Formula  Space group  System  Theory  Ionization energy [eV]
magnesium silver gallium sulfide Mg2AgGaS4  I-42m  (100) surface, slab thickness = 11.4 Å  DFT (LDA)  6.21
MgCd3S2Se2  R3m  (11-20) surface, 4.2 Å film  r2SCAN+D3(BJ)-ATM  6.25
cesium calcium cadmium iodide Cs2CaCdI6  -  slab model of the (10-10) surface, thickness of about 7 Å, with substitution of the outermost I by Br  DFT-PBEsol  5.44
K2Li3Br5  C2/m  (010) surface, 4.2 Å film  DFT-PBEsol  6.60
ZrTi2SiO8  Cmmm  (100) surface, slab thickness = 9.5 Å  DFT-PBEsol  6.85
Al2PAs  I-42d  (110) surface, slab thickness = 7.9 Å  r2SCAN+D3(BJ)-ATM  5.84
strontium arsenide SrAs  Immm  (100) surface, slab thickness = 9.1 Å  DFT-r2SCAN  2.85
Ag2GaBO4  I-4  (100) surface, slab thickness = 7.3 Å  HSE03  5.94